Calculated properties

- gaseous Co(CO)2(NO)(SMe2)⁺, doublet, cation of: dicarbonyl(dimethyl sulfide)(nitrosyl)cobalt: ωB97X-D3(BJ) shortest central atom–ligand distance d(Co–C) 1.938 Å, largest Co–C separation between centre and ligand 1.963 Å, distance between the cobalt and nitrogen atoms 1.798 Å, distance between the cobalt and sulfur atoms 2.310 Å, angle C-Co-C 99 °, smallest ∠(C–Co–N) 102 °